Simulation summary

ordered BeZn0.5Cd0.5Te2 (space group Pm, no. 6) by r²SCAN → static dielectric constant 9.7
barium zirconium nitride BaZrN2 (space group P4/nmm, no. 129), under 8 GPa by BLYP (remark: doubtful) → static dielectric constant 27.7
NaClF2 (space group P6_3/mmc, no. 194) by r²SCAN → static dielectric constant 7.2
CaHe2TiF6 (space group Fm-3m, no. 225) by LDA → static dielectric constant 6.3
GaAl3BP5 (space group R3m), +2% biaxial strain in the (0001) plane, other dimensions held by PBEsol (remark: doubtful) → static dielectric constant 11.8
calcium platinum oxide Ca3PtO4 (space group I4/mmm, no. 139) by PBEsol → static dielectric constant 42.3
lithium iridium selenide LiIrSe2 (space group P-3m1, no. 164), constrained to the LiIrS2 lattice by r²SCAN+D3(BJ)-ATM (remark: doubtful) → static dielectric constant 17.1
barium lutetium oxide Ba2Lu2O5 (space group P4/mmm, no. 123), under 8 GPa by r²SCAN → static dielectric constant 31.0